Within r2SCAN+rVV10, a slab model of the tetragonal HfO2 (110) surface (P42/nmc, free-standing, 6 cation layers) ((a, b, c) = (3.6, 3.6, 5.2) Å for indexing, 2:1 F-for-O exchange on both faces, 2 O replaced per face per 26 Å² cell) (remark: not checked against measurements; it may have no barrier to the lower form; only metastable) is found to have a surface stress along the 5.04 Å cell edge (tensile positive) of 0.59 N/m, a surface stress τ transverse to the 5.04 Å unit-cell edge (τ > 0 tensile) of -1.50 N/m and an absolute off-diagonal component of the surface stress tensor, with one axis along the 5.04 Å cell edge of 0.01 N/m.